First-principles data

formula  space group  theory  magnetic moment per atom [μB per atom]
tetragonal Co1 Nb1 Ti4  P4/mmm  DFT (PBEsol)  0.0